Computed values

## Cd4MnSe4Te in I-4
HSE06 results
calculated band-gap energy: 1.45 eV

## CaMn2Sb2 in P-3m1, +2% biaxial strain in the (0001) plane
LDA (VWN) results
remark: not the ground state
magnetic moment: 1.15 μB per atom

## Fe8Co4SiGe3 in P-43m
SevenNet-l3i5 (machine-learned potential) results
volume: 11.5 A^3/atom

## BaCa5O6 in C2/m, -1.5% biaxial strain in the (001) plane
HSE06 results
calculated band-gap energy: 4.77 eV

## Ni2CuAl3 in P3m1
MACE-MPA-0 (machine-learned potential) results
bulk modulus K: 121 GPa

## silver copper gallium sulfide AgCu2GaS4 in Pmn21, -3% [001] uniaxial strain, lateral dimensions fixed
r²SCAN results
DOS within ~0.4 eV of EF: 0.651 states/eV per atom
ΔE vs. the undeformed cell: 8.022 meV/atom
uniaxial normal stress (compression negative): -4.436 GPa

## calcium nickel antimonide CaNi2Sb2 in I4/mmm
LDA results
calculated band-gap energy: 0.00 eV

## SnSbF5 in P1, on the lattice of GeSbF5
HSEsol results
calculated direct band gap: 5.068 eV

## VMo3S7Se in Cm
r²SCAN+D3(BJ) results
density ρ: 4.953 g/cm3
average nearest-neighbor distance: 2.386 Å
lattice parameter along the a axis: 25.06 Å
b-axis length: 3.186 Å
cell parameter along the c axis: 5.527 Å
β angle of the conventional unit cell: 102.6 degrees

## Cd4SiGe3N8 in P-4
LAK results
electron effective mass m*: 0.20 m₀

## hafnium indium nitride Hf3InN in Pm-3m, cell parameters taken from Ti3InN
PBEsol results
R(589 nm): 44.03 %
n(589 nm): 3.317
k (589 nm): 2.251
n(193 nm): 1.615
k (193 nm): 1.986

## CoRuCu16 intermetallic in C2/m
PBEsol results
volume: 11.4 A^3/atom

## cadmium magnesium telluride CdMg5Te6 in P3m1
r²SCAN results
calculated band-gap energy: 2.26 eV

## TaRuCoAl intermetallic in Pmmm
r²SCAN results
E_form: -0.51 eV/atom

## mercury thallium aluminum chloride Hg2TlAlCl4 in Cm
LMBJ results
remark: doubtful: the k-points may have missed a band edge, or a crossing of bands
electron effective mass m*: 0.83 m₀

## Cu3Pb in Pmmn
PET-OMat-S (machine-learned potential) results
VRH shear modulus G: 17.70 GPa
E_Hill: 49.00 GPa
Poisson's ratio (Voigt–Reuss–Hill average): 0.384
polycrystalline P-wave velocity: 3.030 km s⁻¹
polycrystalline transverse sound velocity: 1.315 km s⁻¹
θD from the mean sound velocity: 175.0 K